ZrCrN2 (P-6m2) / revPBE (remark: not the ground state) / density of states within about 0.2 eV of the Fermi level 0.438 states/eV per atom / mean Fermi velocity 4.110 10⁵ m/s / spin polarisation near the Fermi level 20.11 % / largest spin moment on one atom 2.485 μB